When Ir5 Mg1 (R32, No. 155) is calculated with r2SCAN meta-GGA, the perceptual lightness L* is 84, the redness (a*) is -1, the CIELAB b* is 0.00 and the chroma in the CIE L*a*b* colour space is 1.

When Al3 Cu2 Pt1 Zr3 (P-62m, No. 189) is calculated with r2SCAN meta-GGA, the perceptual lightness L* is 77, the redness (a*) is 2, the CIELAB b* is 1 and the chroma in the CIE L*a*b* colour space is 2.

We ran r2SCAN meta-GGA on Al1 La3 (Pm-3m, No. 221) and found that its perceptual lightness L* is 87, its redness (a*) is 0.00, its CIELAB b* is 2 and its chroma in the CIE L*a*b* colour space is 2.

We ran r2SCAN meta-GGA on La2CoInGa (P4/mmm) and found that its perceptual lightness L* is 78, its redness (a*) is -2, its CIELAB b* is -2 and its chroma in the CIE L*a*b* colour space is 3.

We ran r2SCAN meta-GGA on Y6Ag5Zn (Cmmm) and found that its perceptual lightness L* is 72, its redness (a*) is 2, its CIELAB b* is 10 and its chroma in the CIE L*a*b* colour space is 11.

When Ba2 Ge3 Pd4 Sb1 (P-4m2, No. 115) is calculated with r2SCAN meta-GGA, the perceptual lightness L* is 81, the redness (a*) is -3, the CIELAB b* is 23 and the chroma in the CIE L*a*b* colour space is 23.

We ran r2SCAN meta-GGA on Ga2 Pt1 Rh1 Sr1 (P4/nmm, No. 129) and found that its perceptual lightness L* is 83, its redness (a*) is -3, its CIELAB b* is 8 and its chroma in the CIE L*a*b* colour space is 8.

We ran r2SCAN meta-GGA on As12 Rh4 Sr1 (Im-3, No. 204) and found that its perceptual lightness L* is 75, its redness (a*) is -3, its CIELAB b* is -4 and its chroma in the CIE L*a*b* colour space is 5.

When Ag1 La2 N1 V1 (P4/mmm, No. 123) is calculated with r2SCAN meta-GGA, the perceptual lightness L* is 77, the redness (a*) is -1, the CIELAB b* is 5 and the chroma in the CIE L*a*b* colour space is 5.

We ran r2SCAN meta-GGA on As2 Pd8 Sn1 (C2/m, No. 12) and found that its perceptual lightness L* is 79, its redness (a*) is -3, its CIELAB b* is 7 and its chroma in the CIE L*a*b* colour space is 8.

We ran r2SCAN meta-GGA on Hf1 Ir1 Mo1 Ta1 (F-43m, No. 216) and found that its perceptual lightness L* is 78, its redness (a*) is 4, its CIELAB b* is -6 and its chroma in the CIE L*a*b* colour space is 7.

We ran r2SCAN meta-GGA on Ca1 Pt4 Zn4 (P4_2/nmc, No. 137) and found that its perceptual lightness L* is 79, its redness (a*) is -2, its CIELAB b* is 3 and its chroma in the CIE L*a*b* colour space is 3.